When a (100)-oriented surface of YInN$_2$ [No. 129] (t$_{film}$ = 5.2 Å) is calculated with PBE, the electron work function is 3.82 eV.